Simulation summary

formula	space group	method	result
SnTeO4	Pnc2	r2SCAN	avg. Bader vol. (Sn) 10.5 Å³; avg. Bader vol. (Te) 14.6 Å³; avg. Bader vol. (O) 13.7 Å³
rhombohedral Na2KSbF6	R3, rhombohedral	r2SCAN	avg. Bader vol. (K) 19.8 Å³; avg. Bader vol. (Na) 8.3 Å³; avg. Bader vol. (Sb) 19.5 Å³; avg. Bader vol. (F) 16.2 Å³
monoclinic V3NaO7	C2, monoclinic	r²SCAN+U	avg. Bader vol. (Na) 8.4 Å³; avg. Bader vol. (V) 7.6 Å³; avg. Bader vol. (O) 15.4 Å³
orthorhombic Zn6CuRh5	Immm, orthorhombic	r2SCAN	avg. Bader vol. (Rh) 16.3 Å³; avg. Bader vol. (Cu) 12.2 Å³; avg. Bader vol. (Zn) 10.7 Å³
orthorhombic Ni2YCaSi4	Amm2, orthorhombic	r2SCAN	avg. Bader vol. (Ca) 12.6 Å³; avg. Bader vol. (Y) 14.8 Å³; avg. Bader vol. (Ni) 15.4 Å³; avg. Bader vol. (Si) 18.3 Å³
triclinic BiCdSb	P1, triclinic	r²SCAN+rVV10	avg. Bader vol. (Cd) 22.2 Å³; avg. Bader vol. (Bi) 30.9 Å³; avg. Bader vol. (Sb) 30.4 Å³
monoclinic FeZnBaF7	P21/c, monoclinic	r²SCAN+U	avg. Bader vol. (Ba) 23.4 Å³; avg. Bader vol. (Zn) 8.5 Å³; avg. Bader vol. (Fe) 7.2 Å³; avg. Bader vol. (F) 13.3 Å³
rhombohedral RaGe7P12	R-3, rhombohedral	r2SCAN	avg. Bader vol. (Ra) 32.5 Å³; avg. Bader vol. (Ge) 16.8 Å³; avg. Bader vol. (P) 24.3 Å³
AuV2O6	C2/c	r²SCAN+U	avg. Bader vol. (Au) 20.6 Å³; avg. Bader vol. (V) 7.5 Å³; avg. Bader vol. (O) 15.2 Å³
rhombohedral SnY2P	R-3m, rhombohedral	r²SCAN+rVV10	avg. Bader vol. (Y) 16.3 Å³; avg. Bader vol. (Sn) 39.9 Å³; avg. Bader vol. (P) 30.3 Å³
tetragonal BiNbTi2	P4/mmm, tetragonal	r2SCAN	avg. Bader vol. (Ti) 12.9 Å³; avg. Bader vol. (Nb) 21.5 Å³; avg. Bader vol. (Bi) 27.3 Å³
tetragonal Al2Pt2Y	I4/mmm, tetragonal	r2SCAN	avg. Bader vol. (Y) 15.3 Å³; avg. Bader vol. (Pt) 32.1 Å³; avg. Bader vol. (Al) 6.4 Å³
monoclinic ordered Hf0.5Ti0.5O2	P2/c, monoclinic	r2SCAN	avg. Bader vol. (Hf) 9.7 Å³; avg. Bader vol. (Ti) 6.9 Å³; avg. Bader vol. (O) 11.6 Å³
trigonal barium copper tin sulfide (BaCu2SnS4)	P3121, trigonal	r2SCAN	avg. Bader vol. (Ba) 26.2 Å³; avg. Bader vol. (Cu) 14.9 Å³; avg. Bader vol. (Sn) 18.9 Å³; avg. Bader vol. (S) 27.4 Å³
monoclinic SmKP2S7	P21/c, monoclinic	r2SCAN	avg. Bader vol. (K) 22.8 Å³; avg. Bader vol. (Sm) 17.8 Å³; avg. Bader vol. (P) 10.0 Å³; avg. Bader vol. (S) 30.3 Å³
hexagonal Au2U	P6/mmm, hexagonal	r2SCAN	avg. Bader vol. (U) 19.9 Å³; avg. Bader vol. (Au) 21.4 Å³
monoclinic Fe2Tb2Si2C	C2/m, monoclinic	r2SCAN	avg. Bader vol. (Tb) 16.2 Å³; avg. Bader vol. (Fe) 13.3 Å³; avg. Bader vol. (Si) 19.2 Å³; avg. Bader vol. (C) 12.9 Å³
C9H6Cl4N4O2	P-1	r²SCAN+rVV10	avg. Bader vol. (C) 7.5 Å³; avg. Bader vol. (H) 3.4 Å³; avg. Bader vol. (O) 19.1 Å³; avg. Bader vol. (N) 15.2 Å³; avg. Bader vol. (Cl) 27.5 Å³
AgB3O5	Pna21	r2SCAN	avg. Bader vol. (Ag) 17.8 Å³; avg. Bader vol. (B) 1.3 Å³; avg. Bader vol. (O) 12.4 Å³
Rb4SrU3S12	Im-3m	r²SCAN+rVV10	avg. Bader vol. (Rb) 28.6 Å³; avg. Bader vol. (Sr) 17.3 Å³; avg. Bader vol. (U) 17.5 Å³; avg. Bader vol. (S) 32.4 Å³
monoclinic Bi3PtBa3	C2/m, monoclinic	r²SCAN+rVV10	avg. Bader vol. (Ba) 30.0 Å³; avg. Bader vol. (Pt) 30.0 Å³; avg. Bader vol. (Bi) 43.8 Å³
monoclinic Rh3Ac4	C2/m, monoclinic	r2SCAN	avg. Bader vol. (Ac) 31.8 Å³; avg. Bader vol. (Rh) 31.1 Å³
triclinic C18H20O4	P-1, triclinic	r²SCAN+rVV10	avg. Bader vol. (C) 9.4 Å³; avg. Bader vol. (H) 6.4 Å³; avg. Bader vol. (O) 13.3 Å³
monoclinic Al2Ga2Fe2Ba3O12	P21, monoclinic	r²SCAN+U	avg. Bader vol. (Ba) 25.5 Å³; avg. Bader vol. (Fe) 10.0 Å³; avg. Bader vol. (Ga) 9.0 Å³; avg. Bader vol. (Al) 3.6 Å³; avg. Bader vol. (O) 17.2 Å³